Calculated properties

We ran DFT (r2SCAN) on Sr3EuO4 [Pm-3m] and found that its average volume per atom is 17.0 Å³/atom.
We ran PBE0 on HeNaCl [No. 216] and found that its average volume per atom is 19.1 Å³/atom.
When Ba3Y2UO9 [No. 194] is calculated with DFT (r2SCAN), the average volume per atom is 17.1 Å³/atom.
We ran r2SCANh on BaSrNH [No. 160] and found that its average volume per atom is 21.8 Å³/atom.